First-principles data

Formula  Space group  Theory  Remark  Result
Be1 Si1 Zr1  #194  r2SCAN  -  energy released on reaction with solid magnesium 0.00 eV per Mg atom; first-step magnesium uptake by weight of starting material 0.0 %
In0.4375Ga0.5625As0.9375Sb0.0625/Al0.75Ga0.25As0.375Sb0.625 interface, pseudomorphic on InP(001)  -  HSE06 + SOC  -  band offset CBM(second layer) − CBM(first layer) 0.980 eV; band offset VBM(first layer) − VBM(second layer) -0.110 eV; computed band gap of the first layer 0.539 eV; computed band gap of the second layer 1.41 eV
MgWO4(110) [P2/c]/CdS(110) [F-43m] junction  -  r2SCAN+rVV10  -  work of separation per unit area 0.404 J m-2; closest atomic contact across the interface 2.32 angstrom; interface dipole potential step ΔV -0.387 eV
NiSb(0001) [P63/mmc]/ThO2(111) [Fm-3m]  -  r2SCAN+rVV10 with HSE06 band edges  this method failed a lab check: a barrier's change between two metals on one substrate  Schottky barrier to the conduction band 2.15 eV; Schottky barrier to the valence band 3.88 eV
P63/mmc Zn(0001) on R-3c InF3(0001)  -  r2SCAN+rVV10 with HSE06 band edges  this method failed a lab check: a barrier's change between two metals on one substrate  Schottky barrier to the conduction band 0.945 eV; Schottky barrier to the valence band 5.49 eV
amorphous Al2Mg2O5 on GaN  -  r2SCAN with hybrid band edges  a learned potential made the glass; this method failed a lab check: barrier for electrons  conduction-band offset ΔEc (insulator minus the semiconductor) 1.88 eV
amorphous Al0.7La0.3O0.91N0.39/GaN interface  -  r2SCAN  a learned potential made the glass  dielectric film density 4.21 g cm⁻³; gate dielectric optical permittivity ε_opt 3.75
Ge/In0.1875Al0.8125As0.4375P0.5625 interface, pseudomorphic on GaAs(110)  -  HSE06 + SOC  -  band offset VBM(first layer) − VBM(second layer) 1.34 eV; computed band gap of the first layer 0.711 eV; computed band gap of the second layer 2.05 eV
WS2/PtSe2 heterobilayer  -  r2SCAN+rVV10 with HSE06 band edges  this method failed a lab check: barrier for holes  band offset VBM(bottom layer) − VBM(top layer) -0.00508 eV
interface between Rh(111) and ZrN(110) (rock salt structure)  -  r2SCAN+rVV10  -  interface separation energy 3.82 J m-2; Wad (capped at 2γ_metal) 3.82 J m-2; Young's contact angle 64.5 deg; interfacial spacing d 2.14 angstrom
NiCl2(0001) [R-3m] with a SrAgP(10-10) [P63/mmc] overlayer  -  r2SCAN+rVV10 with HSE06 band edges  -  band offset VBM(film) − VBM(substrate) 3.44 eV; band offset CBM(film) − CBM(substrate) 0.147 eV
Mg(0001) [P63/mmc]/Ru(0001) [P63/mmc] junction  -  r2SCAN+rVV10  -  work of separation per unit area 3.04 J m-2; closest atomic contact across the interface 2.59 angstrom; contact potential difference Φ(film) − Φ(substrate) -1.28 eV
P63/mmc Ti(0001) on Fm-3m Rb2Se(111)  -  r2SCAN+rVV10 with HSE06 band edges  this method failed a lab check: a barrier's change between two metals on one substrate  Schottky barrier to the conduction band -0.344 eV; Schottky barrier to the valence band 2.98 eV
AlGaAs2(112) [P-4m2] [zincblende (110)]/RbLaO2(10-14) [R-3m] junction  -  r2SCAN+rVV10  -  work of separation per unit area 0.747 J m-2; closest atomic contact across the interface 1.74 angstrom; interface dipole potential step ΔV 2.14 eV
La2SiO5(100) [P21/c] with a NaF(100) [Fm-3m] overlayer, coincidence cell 2  -  r2SCAN+rVV10 with HSE06 band edges  -  band offset VBM(film) − VBM(substrate) -2.35 eV; band offset CBM(film) − CBM(substrate) 0.241 eV
ZnS1−xTex (x = 0.8125)/GaSb interface, pseudomorphic on InAs0.4375P0.5625(110)  -  HSE06 + SOC  -  band offset VBM(first layer) − VBM(second layer) -1.06 eV; computed band gap of the first layer 1.85 eV; computed band gap of the second layer 0.574 eV
HfNCl/SnS2 heterobilayer  -  r2SCAN+rVV10  -  areal binding energy 12.6 meV Å⁻²; vdW gap width 3.37 angstrom; potential step due to the interface dipole -0.0580 eV
CaF2(110) [Fm-3m]/SrSb2O6(11-20) [P-31m] junction  -  r2SCAN+rVV10  -  work of separation per unit area 0.903 J m-2; closest atomic contact across the interface 2.00 angstrom; interface dipole potential step ΔV -1.90 eV
Bi2O2Se(112) [I4/mmm] with a NaCl(110) [Fm-3m] overlayer, coincidence cell 3  -  r2SCAN+rVV10 with HSE06 band edges  -  band offset VBM(film) − VBM(substrate) -1.98 eV; band offset CBM(film) − CBM(substrate) 3.76 eV
TlInSe2(100) [I4/mcm] with a TlSe(100) [I4/mcm] overlayer, coincidence cell 2  -  r2SCAN+rVV10 with HSE06 band edges  -  band offset VBM(film) − VBM(substrate) 0.228 eV; band offset CBM(film) − CBM(substrate) -0.198 eV
CsY4Ni3C9  Pmn21  r2SCAN  -  first-step magnesium uptake by weight of starting material 69.2 %
interface between AuBa and amorphous HfSiO4  -  r2SCAN  a learned potential made the glass  metal work function after separation from the dielectric 2.29 eV; work of adhesion Wad for rigid separation 1.68 J m-2
Ge(110) [Fd-3m]/CdTe(110) [F-43m] junction  -  r2SCAN+rVV10  -  work of separation per unit area 0.891 J m-2; closest atomic contact across the interface 2.53 angstrom; interface dipole potential step ΔV 0.486 eV
Fm-3m GeTe(100) on Pnma Sb2Se3(100)  -  r2SCAN+rVV10  -  work of separation per unit area 0.276 J m-2; closest atomic contact across the interface 2.94 angstrom; interface dipole potential step ΔV 0.0723 eV